First-principles data

At the rev-vdW-DF2 level, Si2H6 adsorbed on the (0001) surface of Ru precovered with 3.1 Me-amd per nm² (1.59 nm² cell, Me-amd: N,N'-dimethylacetamidinate) (remark: an adsorbed state may be short-lived; only a state on top of the layer, and a chemisorbed one may have been missed; it may split as it lands) shows a Bader charge on the adsorbate (net) of 0.00 e, a work-function difference between the surface with and without the adsorbate of 0.07 eV and a harmonic ν_max of the adsorbate of 2175 cm^-1. At the rev-vdW-DF2 level, SiH3N(CH3)2(ads) on Si-terminated t-WSi2(112) with preadsorbed Si (14.5 nm⁻²) (1.24 nm² cell) (remark: the search may have missed a lower arrangement of the layer) shows a Bader charge on the adsorbate (net) of -0.04 e, a work-function difference between the surface with and without the adsorbate of -1.19 eV and a harmonic ν_max of the adsorbate of 3015 cm^-1. According to rev-vdW-DF2, Ru(EtCp)2 adsorbed on Al-terminated RuAl(100) precovered with 22.3 Ru per nm² (1.61 nm² cell) (remark: an adsorbate's ring lies on the surface, and has nearly left its metal; it may split as it lands; the search may have missed a lower arrangement of the layer) has a Bader charge on the adsorbate (net) of -0.89 e, a work-function difference between the surface with and without the adsorbate of -0.91 eV and a harmonic ν_max of the adsorbate of 3025 cm^-1. According to r2SCAN+rVV10, EtSH adsorbed on GaAs(100)-(2×2), ending in As-S pairs (coverage 0.78 per nm², intact) has a Bader charge on the adsorbate (net, positive for electron loss) of 0.13 e and an adsorbate-induced shift of the vacuum level of -0.67 eV.